First-principles data

rhombohedral Fe2 Mn1 Ni2 [R-3m, No. 166], Ru substitutional on Fe (RuFe), 1 in 14 | HSE06 (remark: doubtful: it includes the strain energy of another functional's geometry) | substitution energy 0.49 eV
tetragonal La2 P2 Pd5 [P4/mmm, No. 123], S substitutional on P (SP), 1 in 8 | PBEsol | substitution energy 0.45 eV
tetragonal Hf1 N6 Ti1 Zr4 [P4mm, No. 99], C substitutional on N (CN) (site 6 of 6), 1 in 24 | HSE06 | substitution energy 1.30 eV
tetragonal Cu4 Fe1 S4 [I-42m, No. 121], Mn substitutional on Fe (MnFe), 1 in 4 | LDA (remark: doubtful: it includes the strain energy of another functional's geometry) | substitution energy -0.21 eV
triclinic Ba1 Cu8 P4 [P-1, No. 2], Zn substitutional on Cu (ZnCu) (11-fold site), 1 in 16 | optPBE-vdW (remark: doubtful: it includes the strain energy of another functional's geometry) | substitution energy 0.06 eV
Mo3Al2C [P4132], V substituting for Mo, 1 in 12 | PBEsol | substitution energy -0.62 eV
orthorhombic In1 N2 Zr4 [Cmcm, No. 63], Cd substitutional on In (CdIn), 1 in 4 | HSE06 | substitution energy 0.46 eV
rhombohedral Cd2 Se3 Te1 Zn2 [R3m, No. 160], Cu substitutional on Cd (CuCd) (site 1 of 2), 1 in 8 | r2SCAN | substitution energy 1.59 eV
alpha-TeVO4, Ta substitutional on vanadium (Ta_V), 1 in 8 | r²SCAN+D3(BJ)-ATM (remark: doubtful: it includes the strain energy of another functional's geometry) | substitution energy -1.27 eV
chalcopyrite ZnGeAs2, Fe substitutional on Ge (FeGe), 1 in 8 | PBEsol (remark: doubtful) | substitution energy 1.39 eV
rhombohedral Cd2 Hf1 O6 Sn1 [R3, No. 146], Bi substitutional on Sn (BiSn), 1 in 4 | r2SCAN | substitution energy 3.21 eV
trigonal Hf1 Pt2 S1 Se5 [P3m1, No. 156], P substitutional on Se (PSe) (site 5 of 5), 1 in 20 | LDA (remark: doubtful: it includes the strain energy of another functional's geometry) | substitution energy 1.37 eV
trigonal Hf1 K3 O9 Ta2 [P-3m1, No. 164], W substitutional on Ta (WTa), 1 in 6 | PET-OMAD-S (machine-learned potential) | substitution energy 0.04 eV
Ge4C [P-1], In substituting for Ge (site 4 of 4), 1 in 24 | HSE06 | substitution energy 1.14 eV
rhombohedral Cd1 In1 Sb1 Se1 [R3m, No. 160], Al substitutional on Cd (AlCd), 1 in 7 | PBEsol (remark: doubtful) | substitution energy 0.38 eV
hexagonal In3 Rh2 Sc3 [P-62m, No. 189], Al substitutional on In (AlIn), 1 in 9 | PET-MAD-S 1.6 (machine-learned potential) | substitution energy 0.09 eV